DFT results

## Mg₅Pd₄Sn(110) (P4/mmm), 4.4 Å film
r2SCAN+D3(BJ)-ATM results
remark: doubtful: it includes the strain energy of another functional's geometry
surface energy per unit area: 1.18 J m⁻²

## Al5P3Sb2 (Imm2), (100) surface, 8.1 Å film
PET-OMAD-S (machine-learned potential) results
surface energy per unit area: 0.76 J m⁻²